DFT results

According to HSE06, the (001) MnGaSn surface (space group No. 139) (6.1 Å slab) (remark: doubtful: it includes the strain energy of another functional's geometry) has a surface formation energy of 0.4 J/m^2.